First-principles data

Crystal; Space group; Functional; Formation enthalpy [eV atom⁻¹]; expt.
NiAsP; P213; OFR2; -0.37; -
CaMgPI; P-3m1; DFT-HSE06; -1.34; -
indium antimonate; P21/c; r2SCAN+rVV10; -1.79; -
delafossite silver indium oxide; -; DFT-HSE06; -1.07; -
Ca5La6PdGa18O6S36; P1; DFT-HSE06; -1.55; -
Pt2Ga2Al intermetallic; P-4c2; r2SCAN+rVV10; -0.64; -
sodium dysprosium copper oxide NaDyCu6O8; Pm-3; r2SCANh; -1.37; -
Mg5Ni3Ta4O18; P3; r2SCAN+U; -2.80; -
CdSiTe3; C2/m; r2SCAN+rVV10; -0.07; -
indium aluminum selenide InAlSe2; I4/mcm; r2SCAN+rVV10; -0.78; -
magnesium zinc oxide Mg3ZnO4; Pmn21; DFT-r2SCAN; -2.56; -
AgCd4Al(BF4)4F10; P-1; r2SCAN+rVV10; -2.76; -
zirconium technetium germanide ZrTc4Ge2; Cmmm; DFT-r2SCAN; -0.31; -
antifluorite Rb2O; Fm-3m; HSE06+D3; -1.07; formation enthalpy = -330.1 kJ/mol (constant-enthalpy free-energy fit from 298 K)
aluminum antimonide; P63mc; DFT-r2SCAN; -0.27; AlSb (F-43m): formation enthalpy = -50.4 kJ/mol (298 K)
LiZn7V7O24(SO4); P1; r2SCANh; -2.18; -